Ta9VO25 (space group I-4) was studied in r²SCAN, where its G-modulus equals 83 GPa and its Young's modulus equals 216 GPa.

CuGaSnS4 (space group I-4) was studied in r²SCAN+rVV10, where its G-modulus equals 27 GPa and its Young's modulus equals 68 GPa.

Ag2HgSnSeS3 (space group Cm) was studied in r²SCAN, where its G-modulus equals 14 GPa and its Young's modulus equals 38 GPa.

Within r²SCAN, PbSnTeO6 (space group P-31c) is found to have a G-modulus of 46 GPa and a Young's modulus of 119 GPa.

tantalum monosulfide (TaS) (space group P-6m2) was studied in r²SCAN, where its G-modulus equals 104 GPa and its Young's modulus equals 269 GPa.

Within r²SCAN+rVV10, Bi7Ta3O18 (space group P1) is found to have a G-modulus of 52 GPa and a Young's modulus of 131 GPa.

Tb2RhAl3 (space group R-3m) was studied in r²SCAN, where its G-modulus equals 61 GPa and its Young's modulus equals 153 GPa.

Within r²SCAN, Ru3Ge7 (space group Im-3m) is found to have a G-modulus of 31 GPa and a Young's modulus of 86 GPa.

HfAl4C4 (space group P-3m1) was studied in r²SCAN, where its G-modulus equals 134 GPa and its Young's modulus equals 324 GPa.

Cu2Zn3Sb4O16 (space group P1) was studied in r²SCAN+U, where its G-modulus equals 34 GPa and its Young's modulus equals 86 GPa.

Sc3MgO (space group Pm-3m) was studied in r²SCAN, where its G-modulus equals 68 GPa and its Young's modulus equals 162 GPa.

MnO(SeO4) (space group C2/c) was studied in r²SCAN, where its G-modulus equals 51 GPa and its Young's modulus equals 126 GPa.